Calculations on the (Sc(Hf)–H(i)) defect complex in monoclinic hafnium oxide (global-minimum configuration found for each charge state) with r2SCAN (remark: the pair may not be bound; not checked against measurements) yield a minimum eigenvalue of the elastic dipole tensor P(q = -2), electron chemical potential at the VBM (positive for a defect that expands the host) of -1.4 eV, a median eigenvalue of P_ij for q = -2 and E_F = E_v (positive = lattice expansion) of 3.9 eV and a largest principal value of the elastic dipole tensor in charge state -2 with the Fermi level at the VBM (positive for lattice expansion) of 14.1 eV.